## V2Pt3Se5Te5 in Cm
r2SCAN+D3(BJ) results
energy of formation: -0.50 eV/atom

## Ba5SrS6 in C2/m, No. 12
SevenNet-0 (machine-learned potential) results
energy of formation: -2.13 eV/atom

## MnP-type WP in Pnma, No. 62
PET-OMat-S (machine-learned potential) results
energy of formation: -0.36 eV/atom

## GaAs in P4_2/mnm, No. 136
LDA results
energy of formation: -0.23 eV/atom
measured: GaAs (F-43m): formation enthalpy -71 kJ/mol (298 K)